Calculated properties

crystal; space group; system; method; remark; result
monoclinic CHf3N4Zr2; C2/m; W_Zr, 1/6 substitution; hybrid DFT (HSE06); -; substitution energy 3.15 eV
monoclinic Al2O7V2; C2/c; (001) surface, slab thickness = 14.5 Å; DFT (r2SCAN); -; E_vac − E_VBM 4.99 eV
Y3Ni2Zn; P4/mmm; (101) surface, 6.5 Å film; HISS; -; electron work function 3.49 eV
rhombohedral CaNiSrZn; R3m; Ca_Zn[0], relative to the pure elements, supercell of 28 atoms; hybrid DFT (HSE06); doubtful: it includes the strain energy of another functional's geometry; energy of formation 1.65 eV
trigonal Cs2LaLuS4; P-3m1; O_i[0], supercell of 32 atoms; DFT (r2SCAN); -; maximum host-atom displacement Δr_max 0.309 angstrom
Ca4IrO6; R-3c; P substituting for O, 4.17% P; DFT (r2SCAN); -; "total spin moment per cell 1 μ_B; maximum atom-resolved spin moment 0.474 μ_B"
Mg2Y3Ag; P4/mmm; (110) surface, 10.4 Å film; hybrid DFT (HSE06); -; electron work function 3.61 eV
monoclinic HfN6Ta3; P2_1/m; S_N (site 6 of 6), 1/24 substitution; DFT (r2SCAN); -; density of states within about 0.4 eV of the Fermi energy 0.224 states/eV per atom
In3Ga3As2Sb4; Cm; Si substituting for Ga (site 2 of 3), 16.7% Si; optPBE-vdW; -; computed highest occupied to lowest unoccupied eigenvalue gap 0.000 eV
tetragonal AlCr5; P4/mmm; (110) surface, slab thickness = 6.1 Å; DFT (r2SCAN); doubtful; "density of states within about 0.2 eV of the Fermi energy 0.591 states/eV per atom; spin polarization near the Fermi level 13.11 %; maximum atom-resolved spin moment 3.369 μ_B"
tetragonal AlGa4Ir; I4/mcm; -; DFT (r2SCAN); -; density of states within about 0.4 eV of the Fermi energy 0.340 states/eV per atom
monoclinic NbO4V; C2/m; (001) surface, slab thickness = 6.2 Å; hybrid DFT (HSE06); -; conduction band minimum below the vacuum level 2.95 eV
hexagonal AlC2InV4; P-6m2; (11-20) surface, slab thickness = 5.9 Å; HSEsol; -; density of states within about 0.2 eV of the Fermi energy 0.310 states/eV per atom
rhombohedral BaGdO2; R-3m; (11-20) surface, slab thickness = 3.5 Å; DFT-PBEsol; -; "density of states within about 0.2 eV of the Fermi energy 0.589 states/eV per atom; spin polarization near the Fermi level 15.45 %; maximum atom-resolved spin moment 6.794 μ_B"
Au4GeP10; R3m; neutral P-on-Au antisite (4-fold site), 30-atom cell, from the pure elements; DFT-PBEsol; -; energy of formation 3.00 eV
orthorhombic Fe2GePt5; Pbam; -; PBEsol+DMFT; -; "maximum long-time d-shell magnetic moment in the paramagnetic phase 2.808 μ_B; highest instantaneous on-site magnetic moment of the d electrons 2.949 μ_B"
tetragonal CaNbSn; I4/mmm; -; DFT-PBEsol; -; B0 68 GPa
monoclinic ordered AlAs0.6Sb0.4; Cm; Si_As (site 1 of 2), 1/15 substitution; DFT (r2SCAN); -; "lattice constant a 7.171 angstrom; unit-cell parameter b 20.87 angstrom; lattice parameter c 4.131 angstrom; average distance from the dopant site to its 4 nearest neighbors 2.432 angstrom; relative change in volume per atom -0.035 %"
tetragonal Bi2NiO6; P4_2/mnm; (001) surface, slab thickness = 19.5 Å; DFT-PBEsol; doubtful; maximum atom-resolved spin moment 0.793 μ_B
tetragonal AuMg2Rh; P4/mmm; -; DFT (r2SCAN); -; "lattice constant a 3.239 angstrom; lattice parameter c 6.069 angstrom"
MnP-type AsFe; -; (001) surface, slab thickness = 5.9 Å; BEEF-vdW; not the ground state; net magnetization 0.81 μB/atom
α-O3W; P4/ncc; Sc_W, 1/8 substitution; DFT (r2SCAN); -; maximum atom-resolved spin moment 1.228 μ_B
Ta2Nb3V2N7; P3m1; Cl substituting for N (site 4 of 7), 4.76% Cl; DFT (r2SCAN); -; computed highest occupied to lowest unoccupied eigenvalue gap 0.000 eV
cubic Co6NiTi; Fm-3m; -; DFT (LDA); -; "density of states within about 0.4 eV of the Fermi energy 1.309 states/eV per atom; spin polarization near the Fermi level -41.04 %; maximum atom-resolved spin moment 1.300 μ_B"